Simulation summary

Formula & System & Functional & Remark & Result \\
\hline
bare WC(0001), ending in W & ordered monolayer of the carboxylic acid C13H26O2 (R-COOH → RCOO* + ½ H2, R = dodecyl), areal density 3.9 nm⁻², 2-molecule supercell & r2SCAN+rVV10 on rev-vdW-DF2 geometries & this kind of calculation missed its lab check; such changes were mostly too negative; a carboxylate has bent over, and binds through its carbon too & work function shift relative to the uncoated surface -1.54 eV \\
unmodified silver (111) & ordered monolayer of the sulfonic acid C6H6O3S (R-SO3H → RSO3* + ½ H2, R = phenyl), areal density 3.47 nm⁻², 1-molecule supercell & r2SCAN+rVV10 on rev-vdW-DF2 geometries & this kind of calculation missed its lab check; such changes were mostly too negative & work function shift relative to the uncoated surface -1.10 eV \\
clean MgO(100) & ordered monolayer of the amine C12H27N (R-NH2 → RNH2*, R = dodecyl), areal density 3.25 nm⁻², 2-molecule supercell & optB88-vdW on rev-vdW-DF2 geometries & this kind of calculation missed its lab check; such changes were mostly too negative & ΔΦ (vacuum level shift, no band bending) -1.39 eV \\
bare AlN(10-10) & ordered monolayer of the phosphonic acid C7H9O3P (R-PO(OH)2 → RPO3H* + H*, R = benzyl, H* on a surface anion), 3.24 molecules per nm², 1 per cell & r2SCAN+rVV10 on rev-vdW-DF2 geometries & this kind of calculation missed its lab check; such changes were mostly too negative; protons moved, so the layer isn't quite the equation's product & ΔΦ (vacuum level shift, no band bending) 1.06 eV \\
unmodified molybdenum (110) & ordered monolayer of the carboxylic acid C12H25NO2 (R-COOH → RCOO* + ½ H2, R = 11-aminoundecyl), areal density 4.09 nm⁻², 2-molecule supercell & rev-vdW-DF2 & this kind of calculation missed its lab check; such changes were mostly too negative; a carboxylate has bent over, and binds through its carbon too & work function shift relative to the uncoated surface -1.79 eV \\
unmodified ruthenium (0001) & ordered monolayer of the phosphonic acid C18H39O3P (R-PO(OH)2 → RPO3H* + ½ H2, R = octadecyl), areal density 4.54 nm⁻², 2-molecule supercell & optB88-vdW on rev-vdW-DF2 geometries & this kind of calculation missed its lab check; such changes were mostly too negative; noisy by about 0.05 eV & work function shift relative to the uncoated surface -2.65 eV \\
unpassivated (110) face of rutile-structured TiO2 & ordered monolayer of the phosphonic acid C10H6F17O3P (R-PO(OH)2 → RPO3H* + H*, R = 1H,1H,2H,2H-perfluorodecyl, H* on a surface anion), areal density 3.49 nm⁻², 2-molecule supercell & r2SCAN+rVV10 on rev-vdW-DF2 geometries & this kind of calculation missed its lab check; sensitive to the slab's thickness; such changes were mostly too negative & ΔΦ (vacuum level shift, no band bending) 0.82 eV \\
bare Al(111) & ordered monolayer of the thiol C6HF5S (R-SH → RS* + ½ H2, R = pentafluorophenyl), 2.9 molecules per nm², 1 per cell & rev-vdW-DF2 & this kind of calculation missed its lab check; such changes were mostly too negative; a thicker slab binds a little more weakly & work function shift relative to the uncoated surface 0.63 eV \\
pristine (0001) surface of hexagonal La2O3 & ordered monolayer of the thiol C10H5F17S (R-SH → RS* + H*, R = 1H,1H,2H,2H-perfluorodecyl, H* on a surface anion), areal density 2.49 nm⁻², 1-molecule supercell & BEEF-vdW on rev-vdW-DF2 geometries & this kind of calculation missed its lab check; such changes were mostly too negative; includes a rearrangement of the surface & ΔΦ (vacuum level shift, no band bending) 0.09 eV \\
clean wurtzite ZnO(10-10) slab & ordered monolayer of the amine C18H39N (R-NH2 → RNH2*, R = octadecyl), areal density 4.47 nm⁻², 3-molecule supercell & optB88-vdW on rev-vdW-DF2 geometries & this kind of calculation missed its lab check; such changes were mostly too negative & ΔΦ (vacuum level shift, no band bending) -2.60 eV \\
uncoated W2N(001) in the tetragonal β-Mo2N structure type & ordered monolayer of the amine C4H11N (R-NH2 → RNH2*, R = butyl), areal density 3.64 nm⁻², 2-molecule supercell & optB88-vdW on rev-vdW-DF2 geometries & this kind of calculation missed its lab check; such changes were mostly too negative; noisy by about 0.05 eV & work function shift relative to the uncoated surface -2.06 eV \\
bare TiC(100) & ordered monolayer of the amine C8H19N (R-NH2 → RNH2*, R = octyl), 5.36 molecules per nm², 1 per cell & rev-vdW-DF2 & this kind of calculation missed its lab check; such changes were mostly too negative & work function shift relative to the uncoated surface -2.58 eV \\
unmodified palladium (111) & ordered monolayer of the amine C4H11N (R-NH2 → RNH2*, R = butyl), areal density 3.81 nm⁻², 1-molecule supercell & rev-vdW-DF2 & this kind of calculation missed its lab check; r2SCAN+rVV10's magnetism here may be an artefact; such changes were mostly too negative & work function shift relative to the uncoated surface -2.74 eV \\
(-111) face of bare monoclinic ZrO2 & ordered monolayer of the thiol C6HF5S (R-SH → RS* + H*, R = pentafluorophenyl, H* on a surface anion), areal density 3.38 nm⁻², 3-molecule supercell & r2SCAN+rVV10 on rev-vdW-DF2 geometries & this kind of calculation missed its lab check; such changes were mostly too negative & ΔΦ (vacuum level shift, no band bending) 0.97 eV \\
α-quartz SiO2(10-10) with 7.6 vicinal silanols per nm² & ordered monolayer of the aminosilane C14H16F17NSi (O-H* + R-SiMe2(NMe2) → O-SiMe2R* + HNMe2, R = 1H,1H,2H,2H-perfluorodecyl), areal density 2.55 nm⁻², 2-molecule supercell & r2SCAN+rVV10 on rev-vdW-DF2 geometries & this kind of calculation missed its lab check; such changes were mostly too negative & ΔΦ (vacuum level shift, no band bending) 0.17 eV \\
unpassivated (110) face of rutile-structured SnO2 & ordered monolayer of the amine C18H39N (R-NH2 → RNH2*, R = octadecyl), areal density 2.33 nm⁻², 1-molecule supercell & rev-vdW-DF2 & this kind of calculation missed its lab check; sensitive to the slab's thickness; such changes were mostly too negative & ΔΦ (vacuum level shift, no band bending) -2.18 eV \\
bare Rh(111) & ordered monolayer of the alkyne C12H5F17 (R-C≡CH → RCC* + ½ H2, R = 1H,1H,2H,2H-perfluorodecyl), 2.3 molecules per nm², 1 per cell & r2SCAN+rVV10 on rev-vdW-DF2 geometries & this kind of calculation missed its lab check; such changes were mostly too negative & work function shift relative to the uncoated surface -0.01 eV \\
bare Pt(111) & ordered monolayer of the phosphonic acid C4H11O3P (R-PO(OH)2 → RPO3H* + ½ H2, R = butyl), 3.75 molecules per nm², 1 per cell & optB88-vdW on rev-vdW-DF2 geometries & this kind of calculation missed its lab check; such changes were mostly too negative; noisy by about 0.05 eV & work function shift relative to the uncoated surface -1.76 eV \\
unmodified tantalum (110) & ordered monolayer of the phosphonic acid C11H23O3P (R-PO(OH)2 → RPO3H* + ½ H2, R = undec-10-enyl), areal density 5.21 nm⁻², 2-molecule supercell & BEEF-vdW on rev-vdW-DF2 geometries & this kind of calculation missed its lab check; such changes were mostly too negative & work function shift relative to the uncoated surface -2.27 eV \\
clean RuO2(110) & ordered monolayer of the phosphonic acid C8H19O3P (R-PO(OH)2 → RPO3H* + H*, R = octyl, H* on a surface anion), areal density 5.1 nm⁻², 2-molecule supercell & r2SCAN+rVV10 on rev-vdW-DF2 geometries & this kind of calculation missed its lab check; r2SCAN+rVV10's magnetism here may be an artefact; such changes were mostly too negative; not every molecule is bonded to the surface; protons moved, so the layer isn't quite the equation's product; without spin, though the layer may be magnetic & work function shift relative to the uncoated surface -0.56 eV \\
clean NiAl(110) & ordered monolayer of the carboxylic acid C13H10O2 (R-COOH → RCOO* + ½ H2, R = biphenyl-4-yl), areal density 3.46 nm⁻², 2-molecule supercell & BEEF-vdW on rev-vdW-DF2 geometries & this kind of calculation missed its lab check; such changes were mostly too negative & work function shift relative to the uncoated surface -1.69 eV \\
(001) face of bare monoclinic WO3 & ordered monolayer of the thiol C7H8S (R-SH → RS* + H*, R = benzyl, H* on a surface anion), areal density 3.69 nm⁻², 2-molecule supercell & optB88-vdW on rev-vdW-DF2 geometries & this kind of calculation missed its lab check; such changes were mostly too negative; protons moved, so the layer isn't quite the equation's product & ΔΦ (vacuum level shift, no band bending) -2.02 eV \\
unmodified copper (111) & ordered monolayer of the alcohol C10H5F17O (R-OH → RO* + ½ H2, R = 1H,1H,2H,2H-perfluorodecyl), areal density 3.04 nm⁻², 1-molecule supercell & optB88-vdW on rev-vdW-DF2 geometries & this kind of calculation missed its lab check; such changes were mostly too negative; noisy by about 0.05 eV & work function shift relative to the uncoated surface -0.17 eV \\
unmodified gold (111) & ordered monolayer of the amine C10H6F17N (R-NH2 → RNH2*, R = 1H,1H,2H,2H-perfluorodecyl), areal density 2.29 nm⁻², 1-molecule supercell & rev-vdW-DF2 & this kind of calculation missed its lab check; such changes were mostly too negative; without the herringbone reconstruction & work function shift relative to the uncoated surface -0.97 eV \\